Simulation summary

- VPt12Pd3 in P4/mmm, Fe substituting for Pt (site 2 of 5), 8.33% Fe: LDA density of states within about 0.4 eV of the Fermi level 1.135 states/eV per atom, spin polarisation near the Fermi level -8.53 %, net spin moment of the cell 4.676 μB, largest spin moment on one atom 3.153 μB
- Ta2Nb in I4/mmm, (100) surface, 8.2 Å film: PBEsol work function 3.76 eV
- MnZnTi2O6 in R3, point defect V_O^{0} (site 2 of 2), pure-element reservoirs, 40-atom supercell: PBEsol formation energy 5.39 eV
- MgSnZn2O4 in Cm, point defect Cd_Zn (site 2 of 2), on 1 of 8 sublattice sites: HSE06 (remark: doubtful: it includes the strain energy of another functional's geometry) substitution energy 0.73 eV
- Na2YAgI6 in R3, point defect O_i^{0}, pure-element reservoirs, 30-atom supercell: SCAN (remark: doubtful: it includes the strain energy of another functional's geometry) formation energy -0.79 eV
- Sc5IrZn4 in P4/mmm, (101) surface, 12.8 Å film: r2SCAN+rVV10 work function 3.56 eV
- Ni9Si2Sb in P4/mmm: PET-OMat-S (machine-learned potential) formation energy -0.33 eV per atom
- CaPt2Ga2 in P4/nmm, point defect Ga_Ca^{0}, simulation box of 30 atoms: r2SCAN+SOC density of states within about 0.4 eV of the Fermi level 0.363 states/eV per atom
- Mo4Cr3 in Cmmm, point defect W_Mo (14-fold site), on 1 of 16 sublattice sites: r2SCAN+SOC (remark: doubtful: it includes the strain energy of another functional's geometry) substitution energy 0.03 eV
- Ag4Al in C2/m, point defect Au_Ag, on 1 of 24 sublattice sites: r2SCAN substitution energy -0.37 eV
- MgNiP2O7 in C2, point defect V_O^{0} (site 3 of 4), pure-element reservoirs, 33-atom supercell: r2SCAN-L (remark: doubtful: it includes the strain energy of another functional's geometry) formation energy 4.04 eV
- NdAsO4 in I41/a, (001) surface, 5.7 Å film: N12-SX largest spin moment on one atom 2.850 μB